Simulation summary

Co₃Si [Pmmn] by PBEsol -> formation energy per atom -0.34 eV per atom
HfCl₂Br₂ [P2/c] by LDA (remark: doubtful: it includes the strain energy of another functional's geometry) -> formation energy per atom -1.88 eV per atom
AgTaZr [P4/nmm] by r²SCAN-L (remark: doubtful: it includes the strain energy of another functional's geometry) -> formation energy per atom -0.03 eV per atom
Ag₃Ni₄Co₅ [Cm] by BEEF-vdW (remark: doubtful: it includes the strain energy of another functional's geometry) -> formation energy per atom 0.26 eV per atom
In₆Te₃SeS₄ [P1] by PBEsol -> formation energy per atom -0.41 eV per atom
GaAl₅In₂TeSe₃S₄ [Cm] by rVV10 -> formation energy per atom -0.69 eV per atom
SnGeS₂Se₂ [P2₁/m] by r²SCAN+rVV10 -> formation energy per atom -0.35 eV per atom
Cd₅Se₂Te₃ [Imm2] by HSE06 -> formation energy per atom -0.66 eV per atom
GaAl₂S₃ [C2/m] by r2SCAN (remark: doubtful: it includes the strain energy of another functional's geometry) -> formation energy per atom -0.93 eV per atom
TiSe [P-6m2] by r²SCAN-L (remark: doubtful: it includes the strain energy of another functional's geometry) -> formation energy per atom -1.19 eV per atom [measured: TiSe (phase not stated): formation enthalpy -222 kJ/mol (298.15 K, provisional value, uncertainty 42 kJ/mol, phase homogeneity range uncertain, calorimetry)]
ScAsO₄ [P2₁/c] by SevenNet-l3i5 (machine-learned potential) -> formation energy per atom -2.14 eV per atom
SrSn2Ge2 [P-3m1] by PET-MAD-S 1.6 (machine-learned potential) -> formation energy per atom -0.26 eV per atom
HgMgSe₂ [Pmn2₁] by LDA (remark: doubtful: it includes the strain energy of another functional's geometry) -> formation energy per atom -0.71 eV per atom
LaTe₂S [Cmcm], two-dimensional (2D) nanosheet, 1-layer slab by PET-MAD-S 1.6 (machine-learned potential) (remark: doubtful: it includes the strain energy of another functional's geometry) -> formation energy per atom -1.49 eV per atom
Au2InAlTe4 [I-42m] by PET-OMat-S (machine-learned potential) -> formation energy per atom -0.27 eV per atom
Mo₄S₂TeSe₅ [Pm] by PET-OMat-S (machine-learned potential) (remark: doubtful: it includes the strain energy of another functional's geometry) -> formation energy per atom -0.66 eV per atom